First-principles data

At the hybrid DFT (HSE06) level, the point defect Re_Ga in beta-gallium sesquioxide (space group C2/m, #12) (Ga site in a shell of 6 O, mean radius 2.00 Å, charge states +3 and +2 with net moments of 1 μB and 2 μB respectively) (remark: the carrier changes its orbital on the way; from an extrapolated curve; such barriers missed their lab check, and real ones can be far lower) shows a ΔEb for electron capture, q = +3 (classical, from potential energy curves along the configuration coordinate) of 1.06 eV.
According to HSE06-D3(BJ)//r2SCAN+rVV10, the etch step (*C)3CH + H2O(g) + H2O(g) → (*C)3C(OH) + H2(g) + H2O(g) (H2O replacing H, with a second H2O as the proton's relay) on diamond(111) bearing one H atom on each of its top C atoms (supercell cross-section 0.88 nm²) (remark: its k-points omit Γ, so the gap may be too wide) has a calculated energy gap Eg of the thin slab with its surface states prior to the reaction of 3.79 eV, a highest occupied level of the slab relative to the vacuum level before reaction of -4.41 eV, a pre-reaction lowest unoccupied energy level of the slab with respect to vacuum of -0.63 eV, a calculated HOMO–LUMO gap of the thin slab after the step (including surface states, any gaseous product removed) of 3.82 eV, a highest occupied eigenvalue of the reacted slab, referenced to the vacuum level, with no gas-phase products present of -4.56 eV and a vacuum-aligned lowest unoccupied level of the product slab, free of gaseous products of -0.74 eV.
According to DFT (r2SCAN), the Al_Zr-Ge_Zr associate in monoclinic zirconium(IV) oxide (charge -3, atom: Al with 6 O at 1.86 to 2.07 Å, part of the defect) has a net Bader charge on Al in the ground state of 2.53 e.
At the DFT (r2SCAN) level, a Si dangling bond (backed by two Si and one O) with added SH near the interface of HfO2/SiO2 on Si(001) (0.5 Å into the Si from interface 4, the lower (001) face of Si against SiO2) (remark: one site in one model; shallow levels aren't counted; a lower structure may be missing; its depth differs with its charge) shows a stable charge state throughout the Si band gap of 0.00 e.
According to RPBE//rev-vdW-DF2, Ir(100) with adsorbed OCHC(C)CHO (remark: the same calculation in rev-vdW-DF2 missed its lab check) has a formation energy E_f with respect to gaseous CH4, H2O and H2 of 6.28 eV.
According to transition-state theory with Eckart tunneling on CCSD(T)//ωB97X-D3(BJ), the gas-phase formation of RhHCl2 and SiCl(CH3)3 from RhCl3 and SiH(CH3)3 via ligand exchange (remark: not checked against measurements; in ωB97M-V at 300 °C it's limited by collisions, so only an upper bound; a ground state's spin is unsure; needs a change of spin, so may be far slower; overstated, as the saddle lies below the reactants; its basis overbinds saddles with such heavy atoms, so the barrier is probably too low) has a common logarithm of the limiting high-pressure second-order rate constant in cm³/(molecule·s) at 100 °C via the singlet pathway of -9.5, a common logarithm of the limiting high-pressure second-order rate constant in cm³/(molecule·s) at 200 °C via the singlet pathway of -9.5, a common logarithm of the limiting high-pressure second-order rate constant in cm³/(molecule·s) at 300 °C via the singlet pathway of -9.4 and a common logarithm of the limiting high-pressure second-order rate constant in cm³/(molecule·s) at 400 °C via the singlet pathway of -9.4.
According to optB88-vdW//rev-vdW-DF2, the reaction Ni(Cp)* → Ni* + (Cp)* on Ni/Si-terminated NiSi(111) precovered with 10.4 O per nm² (1.16 nm² cell) (remark: the same calculation in rev-vdW-DF2 missed its lab check on clean surfaces' barriers; the layer has a lower arrangement that the search missed; the saddle has no imaginary mode on a rigid slab; the surface itself rearranges; counts from the reactant's rearranged layer; the top may be too high, as its layer is in a higher form than the reactant's; the search may have missed a lower arrangement of the layer; may include a further rebuilding of the surface) has a transition-state energy relative to that on the clean surface, both referenced to the gas phase of -0.19 eV.
According to r2SCAN ΔSCF, an Al atom (bonded to 4 O at 1.75 to 1.88 Å and 1 H at 1.80 Å; bonded to the added H; 2.8 Å into the amorphous Al2O3 from the electrode's outer plane) at H on O's site (1.5 Å into the amorphous Al2O3 from the electrode's outer plane) in a stack of amorphous Al2O3 sandwiched between W(110) electrodes with 6.2 additional O atoms/nm² (remark: atoms' shifts narrowly missed their lab check; one small model of the interface; the stack has a lower, rebuilt form; includes a wider rearrangement of the stack; atoms move off their sites; the oxide's binding energies are probably too high) has a Fermi-level-referenced Al 2p binding energy (calibrated with one measured line) of 74.73 eV.
At the r2SCAN+rVV10//rev-vdW-DF2 level, the reaction Al(CH3CH(CH2)CH3)2* + TiI4* → Al(CH3CH(CH2)CH3)2I* + TiI3* on Al-terminated Al3Ti(110) (remark: this method puts whole depositions too far uphill; may include the slab's own magnetism) shows a ΔrE for separately adsorbed species of 0.05 eV.
At the ωB97M-V//ωB97X-D3(BJ) level, the gas-phase dissociative ionization e⁻ + WO2(NMe2)2 → WO2(NMe2) + NMe2⁺ (rearranged) + 2 e⁻ (remark: not checked against measurements) shows a thermochemical onset at 0 K of 9.54 eV.
At the RPBE on r2SCAN geometries level, iron diffusion by exchange with a vacancy in hafnium(III) nitride (space group Fm-3m, #225) (N-site species + V_N pair, chemical-potential range cut off by elemental precipitation or spontaneous vacancies, stability against other compounds not imposed) (remark: the same calculation in r2SCAN missed its lab check; diffusion in real samples may be far faster) shows an Ea for diffusion, equilibrium cv, Hf-rich of 2.38 eV and an Ea for diffusion, equilibrium cv, N-rich of 3.14 eV.
According to DFT (PBEsol), the Co solute atom at the (111) surface of platinum (space group Fm-3m, #225) (Co dopant occupying a surface Pt lattice site in the middle of the terrace, one dopant per 8.3 Å step length, non-reconstructed (332) vicinal slab, 12.8 Å terraces, close-packed B-step with a triangular microfacet) (remark: converged only to about 0.04 eV) has a work-function shift Δφ with respect to the clean surface of 0.07 eV.